Simulation summary

| Compound | Space group | Functional | Remark | Result |
|---|---|---|---|---|
| nickel monoaluminide | P6<sub>3</sub>/mmc | DFT-LDA | - | average DOS within approximately ±0.2 eV of the Fermi level 0.357 states/eV per atom; mean carrier speed at the Fermi energy 7.242 10⁵ m/s |
| Ti<sub>2</sub>Sn | P6<sub>3</sub>/mmc | GGA-PBEsol | doubtful: the average over energy may be far from the value at the Fermi level itself, and can even change the other way | average DOS within approximately ±0.2 eV of the Fermi level 0.604 states/eV per atom |